With HSE, we obtain for substitutional Cu on the Zn site in zinc oxide (charge 0, spin 1/2, about Cs symmetry, nucleus: Zn with 4 O at 1.97 to 1.98 Å, 3.22 Å from the atom with the most spin, mean of 2 alike) (remark: its structure isn't quite that of the measured centre) a ⁶⁷Zn quadrupolar coupling constant CQ of 1.60 MHz, an EFG asymmetry parameter η of 0.12, a Voronoi atomic spin population ρ of 0.002 electrons, a p-orbital spin population in the atom's PAW sphere of 0.001 electrons and a d-orbital spin population in the atom's PAW sphere of 0.001 electrons.